## 1L SnSiSeTe (SnS-type, top Si/Te, bottom Sn/Se), optimized after seeding polar displacements
DFT (r2SCAN) results
remark: not checked against measurements; the polarization's branch is taken from another method; another form is lower than the polar one
2D polarisation P∥ parallel to the layer: 427 pC/m
mean effective charge of a metal cation over its polar off-centre shift: 5.4 e

## an SnS-type monolayer of Sn2STe (Sn and S above, Sn and Te below), relaxed from a polar start
HSE06 on r²SCAN+rVV10 geometries results
remark: not checked against measurements
2D polarisation P∥ parallel to the layer: 332 pC/m
vacuum-to-vacuum electrostatic potential step (top minus bottom): 0.079 V
mean effective charge of a metal cation over its polar off-centre shift: 4.5 e